Within r2SCAN+rVV10, a gain peak (mostly the symmetric C-H stretch of CH3 bonded to Si) in the infrared difference spectrum (after less before, reacting groups only, field normal to the surface, 20 cm-1 line width) of the step SiH3CH3(g) → SiH2CH3* + H* (at neighbouring atoms of two dimers in one row (bare Si and bare Ge)) on bare silicon (001) surface with a 2×1 reconstruction (lateral cell size 2.4 nm²) (remark: the product may have lower forms) is found to have a harmonic frequency of 3007 cm^-1.

A gain peak (mostly the O-H stretch of hydrogen-bonded OH bonded to Si; the lower in wavenumber of 2 such) in the infrared difference spectrum (after less before, reacting groups only, field normal to the surface, 20 cm-1 line width) of the step O-H* + Hf(NEtMe)4 → O-Hf(NEtMe)3* + HNEtMe on SiO$_2$ (amorphous, surface OH: 4.1 nm⁻²) (lateral cell size 1.5 nm²) was studied in r2SCAN+rVV10 (remark: such values missed their lab check in r2SCAN+rVV10; one small patch, and a learned potential made the glass; the product may have lower forms), where its harmonic frequency equals 2432 cm^-1.